First-principles data

Crystal, Symmetry, System, Functional, Remark, Result
V8N, P42/mnm, "(100) surface, 4.3 Å film", SevenNet-l3i5 (machine-learned potential), -, surface energy γ 2.34 J/m²
CaCl2, P4_2/mnm, "(101) surface plane, 10.4 Å thick film", r2SCAN, -, CBM depth below vacuum 1.71 eV
Mn2Pt5Zn, Pbam, "(100) surface plane, 10.9 Å thick film", HSE06, -, calculated energy gap 0.00 eV
CsClF6, R-3, "(11-20) surface, 15.8 Å film", r2SCAN+SOC, -, CBM depth below vacuum 4.59 eV
BeP2, P2_1/c, "neutral Cu(i) defect, 24-atom host supercell, Be-rich regime", SG4, -, E_f 1.23 eV
PtPd3Au2, P4/mmm, -, MACE-MPA-0 (machine-learned potential), -, lowest Γ-point phonon frequency excluding acoustic modes (imaginary reported as negative) 54.30 1/cm
La3Co2Ni4, C2/m, "(010) surface plane, 5.9 Å thick film", r2SCAN, -, mean NN distance 2.491 Å; slab thickness between the outermost nuclei 4.078 Å; smallest interatomic separation 2.202 Å
Pb6S5Te, P-3m1, "Sb(S) defect (site 2 of 3), on 1 of 15 sublattice sites", HSE06, doubtful, total spin magnetic moment of the cell 0.500 μB; largest on-site spin moment 0.056 μB